| compound | system | method | remark | result |
|---|---|---|---|---|
| atomic P on the Co/Si-terminated CoSi2(110) surface | 1.2 P atoms/nm², most stable site | rev-vdW-DF2 | - | lowest of the three P normal-mode frequencies in a rigid host 176 cm^-1; P vibrational frequency (second highest of three modes, frozen lattice) 238 cm^-1; ν_max(P) (highest of 3 modes, fixed host) 349 cm^-1 |
| gas-phase oxygen transfer Rh(Me-amd)(CO)2 + N2O → RhO(Me-amd)(CO)2 + N2 | Me-amd: N,N'-dimethylacetamidinate | r²SCAN-D4//ωB97X-D3(BJ) | the same calculation in ωB97M-V missed its lab check on transition metals' reaction enthalpies; a species has a lower, rearranged form | ΔH_rxn at 298 K 56.3 kJ/mol |